First-principles data

* reaction W(C6H6)* + O* → W(cyclo[CCHCHCHCHCH])* + OH* on W(110): harmonic transition-state theory on rev-vdW-DF2 (remark: this method missed its lab check on barriers; an adsorbate's ring lies on the surface, and has nearly left its metal; the barrier may be far too high, as the path may not begin at the reactant's lowest pose) log₁₀(k_1/s⁻¹), forward step, per site with θ = 1 for each adsorbed reactant, T = 200 °C -7.4, log₁₀(k_1/s⁻¹), forward step, per site with θ = 1 for each adsorbed reactant, T = 300 °C -3.7, log₁₀(k_1/s⁻¹), forward step, per site with θ = 1 for each adsorbed reactant, T = 400 °C -1.1, log10 k_b (s⁻¹ per site, unit coverages) at 300 °C 2.7
* hexagonal La₂O₃, complex of La-site Hf and O-site F, charge -1, spin 1/2, on the O site with 6 La at a mean 2.73 Å, about C1 symmetry, nucleus: Hf with 5 O at 2.04 to 2.13 Å, part of the defect, 4.2 Å from the atom with the most spin: DD-PBE0 on HSE06 geometries (remark: the cell is far too small for this state; the isotropic part lacks core polarization) isotropic component of the ¹⁷⁷Hf hyperfine tensor 0.69 MHz, ¹⁷⁷Hf anisotropic hyperfine parameter b (A∥ = a + 2b) 1.06 MHz
* hydroxylated (1̄11) face of monoclinic-phase HfO₂ bearing 2.3 terminal and 2.3 bridging OH groups per square nanometer, C atom (bonded to O and Co, and to O of the surface) of intact adsorbed Co(CO)3(NO), surface concentration Γ = 0.76 nm⁻²: r2SCAN+rVV10 (remark: a bond of the surface opens) r(C-O) 1.27 Å, r(C-Co) 1.90 Å, d(C–O_surf) 1.32 Å, height above the topmost non-hydrogen atom of the adsorbate-free surface 0.5 Å
* one V atom on free-standing monolayer 1H-WSe2 with a vacancy of one W and all its six Se neighbours, where it lands: r2SCAN+rVV10 Bader partial charge of vanadium 1.03 e, μ_V (Hirshfeld) 1.30 μ_B, M_tot 1 μ_B, shortest V-Se distance 2.39 Å, shortest V-W distance 2.52 Å